Calculated properties

a-SiO2 on a-InGaZnO4 (model 2), O vacancy with added 2 F (charge 0; 1.8 Å into the amorphous SiO2 from the interface; nearest its centre are F at 1.0 Å, Si at 1.6 Å and F at 1.8 Å) in a stack
functional: PBEsol on HSE06 geometries
remark: atoms' shifts narrowly missed their lab check; one small model of the interface
initial-state contribution to the defect-induced O 1s binding-energy shift of an atom 4.5 Å from the defect's center: 0.06 eV